## InGaZnO4 (amorphous, low density, 5.24 g/cm³), Zn atom (bonded to 4 O; 2.45 Å from the defect) at an O vacancy holding two H (charge +2; as one H on metal and a hydroxyl; the missing O was bonded to 2 Ga and 1 Zn; nearest metals Ga at 1.8 Å, Zn at 2.0 Å, Ga at 2.7 Å, Zn at 3.1 Å and Zn at 3.6 Å)
r2SCAN results
remark: such values missed their lab check; a learned potential made the glass
⁶⁷Zn NMR quadrupolar coupling parameter C_Q: -31.6 MHz
quadrupolar asymmetry: 0.25